[r2SCAN, Reuss's bound at 300 K] Sc2MgN in Pmmn, #59: r2SCAN Reuss-averaged bulk modulus at 300 K = 74.9 GPa
[r2SCAN, Reuss's bound at 300 K] Ca2Ge3O8 in C2/m, #12: r2SCAN Reuss-averaged bulk modulus at 300 K = 140.0 GPa